DFT results

1,3-diisopropyltriazene adsorbed on α-cristobalite SiO2(101) with 4.9 single silanols per nm², coverage 0.61 per nm², intact
functional: RPBE-D3//r²SCAN+rVV10
remark: the same calculation in r2SCAN+rVV10 missed its lab check
ΔE_ads (negative means binding): -0.97 eV